First-principles data

We ran PBE on Pb2HfSnO6 (Pmm2) and found that its effective mass of electrons is 0.34 m_e. We ran PBE+U on Ca7MnIr2O12 (R32) and found that its unit cell dimension a is 9.361 angstrom and its lattice parameter c is 11.17 angstrom. When Ta3Ga (Pm-3n) is calculated with PET-OMat-S (machine-learned potential), the speed of sound (longitudinal, polycrystalline) is 4.028 km s⁻¹, the isotropic aggregate VS is 1.759 km s⁻¹ and the elastic Debye temperature θD is 227.5 K. We ran PET-OMat-S (machine-learned potential) on Sr2TiVO6 (P4/mmm) (+2.25% shear strain between [100] and [001]) and found that its ΔE vs. the undeformed cell is 1.937 meV atom⁻¹ and its tangential stress is 2.276 GPa. When an atomically thin sheet of PbGeCTe (-1% biaxial strain in its plane) is calculated with rSCAN, the ΔE vs. the undeformed cell is 4.067 meV atom⁻¹ and the average in-plane stress σ2D (+ tensile, − compressive) is -2.662 N/m. We ran r2SCAN on AuInTeSe (R3m) and found that its ΔEf is -0.23 eV/atom. We ran PBEsol on CoPt (Pm-3m) (remark: doubtful; without LO-TO splitting) and found that its highest phonon wavenumber at q = 0 (without LO–TO splitting) is 208 1/cm. When ScHf2Nb (Pmm2) is calculated with PBE, the unit cell dimension a is 3.118 angstrom, the b-axis length is 4.989 angstrom, the lattice parameter c is 5.544 angstrom, the volumetric mass density is 9.530 g/cc and the mean NN distance is 3.050 angstrom. When AgSbSn2O6 (R3) is calculated with CHGNet 0.3.0 (machine-learned potential), the lowest zone-centre optic mode frequency (negative when imaginary) is 58.68 1/cm. We ran SevenNet-0 (machine-learned potential) on BaCaF4 (R-3m) and found that its bulk modulus B0 is 62 GPa. When CsNbO3 (Amm2) is calculated with r2SCAN (remark: doubtful), the effective mass of electrons is 1.45 m_e. We ran PET-OMAD-S (machine-learned potential) on Mg2GeSiN4 (Pc) (-1% uniaxial strain along [100]) and found that its ΔE vs. the undeformed cell is 0.842 meV atom⁻¹ and its uniaxial stress (tension positive) is -2.395 GPa.